DFT results

With r2SCAN+rVV10, we obtain for an Al atom (bonded to 2 C and Cl, and to O of the surface) of intact adsorbed AlMe2Cl on Si(100)-(2×1), with one OH and one H on each dimer, and every OH on the same side of the row (coverage 0.85 per nm²) a shortest bond length Al-C of 1.95 Å, a longest bond length Al-C of 1.96 Å, a bond length Al-Cl of 2.20 Å, a bond length Al-O (to the surface) of 1.91 Å and a height above the adsorbate-free surface's top heavy atom of 1.5 Å. With r2SCAN+rVV10, we obtain for an Al atom (in C2H5Al; bonded to 2 C, and to 2 O of the surface) of the adsorbed product of the step O-AlMe2* + H → O-AlMe(CH2)* + H2 (earlier: AlMe3 monomer binds at O-H and loses Me as CH4) on α-cristobalite SiO$_2$(101) surface with 4.9 single silanol groups per nm² (adsorbed at an areal density of 0.61/nm²) (remark: the product may have lower forms) a shortest bond length Al-C of 1.95 Å, a longest bond length Al-C of 1.96 Å, a shortest bond length Al-O (to the surface) of 1.74 Å, a longest bond length Al-O (to the surface) of 1.99 Å and a height above the adsorbate-free surface's top heavy atom of 0.9 Å. With r2SCAN+rVV10, we obtain for an Al atom (bonded to 2 C and Cl, and to O of the surface) of intact adsorbed AlMe2Cl on hydroxylated α-Al$_2$O$_3$(0001) (15.3 bridging OH/nm²) (adsorbed at an areal density of 0.73/nm²) a shortest bond length Al-C of 1.97 Å, a longest bond length Al-C of 1.98 Å, a bond length Al-Cl of 2.23 Å, a bond length Al-O (to the surface) of 1.90 Å and a height above the adsorbate-free surface's top heavy atom of 2.0 Å.